With PET-OMat-S (machine-learned potential), we obtain for MnGe4SSe4 in R3m (remark: not the ground state) a softest optical mode frequency at q = 0 (negative if unstable) of 24.74 cm^-1.
With DFT (PBEsol), we obtain for Li2MgSiSSe3 in Cm, #8 a softest optical mode frequency at q = 0 (negative if unstable) of 72.38 cm^-1, an average electronic part of the relative permittivity of 4.928 and a direction-averaged n(0) of 2.220.